DFT results

Q: What does DFT-PBEsol give for a sheet of InSb$_{3}$Se$_{4}$TeS?
A: The enthalpy of mixing from the two-dimensional end members InSb$_{3}$Se$_{4}$Te$_{2}$ and InSb$_{3}$Se$_{4}$S$_{2}$ of the same structure type is 23.18 meV/atom.